First-principles data

## NbW2Se6 (Cm, #8)
r2SCAN results
calculated band gap: 0.00 eV

## PtCo2Pd (P3m1, #156), in the FeCo2Pd lattice
HSEsol results
calculated band gap: 0.00 eV

## Zr6SnBi2 (P-62m, #189)
HSE06 results
calculated band gap: 0.00 eV

## PtTaNbTe6 (Cm), +3% biaxial strain in the (001) plane
optB86b-vdW results
calculated band gap: 0.00 eV